First-principles data

With PBEsol ΔSCF on HSE06 geometries, we obtain for an N atom (bonded to 2 Si at 1.74 to 1.76 Å and 1 Ga at 1.90 Å; 3.0 Å from the defect's centre; 1.1 Å into the amorphous Si3N4 from the interface at the Ga face (0001) of GaN) at an N vacancy (charge +1; 1.4 Å into the GaN from the interface at the Ga face (0001) of GaN) in a stack of Si3N4 on the polar faces of GaN (remark: atoms' shifts narrowly missed their lab check; one small model of the interface; includes this model's interface dipole) a core-level N 1s binding-energy shift (relative to the mean line inside the GaN without the defect) of 0.22 eV, an initial-state part of the N 1s shift (relative to the mean line inside the GaN without the defect) of -0.16 eV and a final-state (screening) part of the N 1s shift (relative to the mean line inside the GaN without the defect) of 0.38 eV.